Calculated properties

| Formula | Symmetry | Case | Method | Mass that the first step takes up as H2O [%] |
|---|---|---|---|---|
| U11C4S4 | C2/m | species: H2O, start: crystal | r2SCAN meta-GGA | 1.4 |